Calculated properties

DFT (LDA) gives AgCaRh (Imma) an electronic density of states near the Fermi level (within about 0.2 eV) of 0.754 states/eV per atom.